DFT results

| formula | space group | system | functional | result |
|---|---|---|---|---|
| silver bismuth rhenium oxide (AgBi4ReO10) | P-1 | (0 1 1) surface | DFT-r2SCAN | ionization potential 5.0 eV |
| Zn6Ga11Al3Ge6N26 | P3 | - | DFT-r2SCAN | shear elastic modulus 108 GPa; Young's modulus (Y) 272 GPa |
| Cs4Ta2Ni3Zn2As7 | P-4m2 | - | r²SCAN+rVV10 | heat of formation -0.5 eV per atom |
| Ga4Ge3O12 | C2/m | carriers: electrons | DFT-HSE06 | minimum direct CB1–CB2 splitting near the CBM (HSE06, up to 5 eV) 2.25 eV |